First-principles data

PBEsol gives the Zn(In) defect in In2Pd9Sb (space group P4/mmm) (site fraction 1/8) a density of states within about 0.4 eV of the Fermi level of 0.631 states/eV per atom.